First-principles data

## a free-standing (-111) film of 6 cation layers cut from monoclinic (P21/c) HfO2, with 2 H2O taken up on each face, doped with 1 Ti for Hf per 44 Å² cell, dopants in the outermost cation layer
one-shot HSE06 on r²SCAN+rVV10 orbitals and geometries results
remark: the same calculation in r2SCAN+rVV10 missed its lab check
segregation energy from the film's middle (negative if favorable): -0.119 eV per Ti